Calculated properties

formula & space group & theory & computed band gap [eV] \\
\hline
tetragonal Bi₂O₂Se & I4/mmm & GGA-PBEsol & 0.45 \\